Computed values

- Sr$_6$CaSnB$_6$O$_{18}$ (R$\bar{3}$), (31$\bar{4}$2)-oriented surface, terminated by Sr (out of Sr$_3$B$_3$O$_5$) over O, a half-occupied layer of O, a half-occupied layer of O, Sr$_2$B$_3$O$_5$ (out of Sr$_3$B$_3$O$_5$) and O: r2SCAN meta-GGA displacement of surface strontium atoms away from the middle of the slab -0.21 angstrom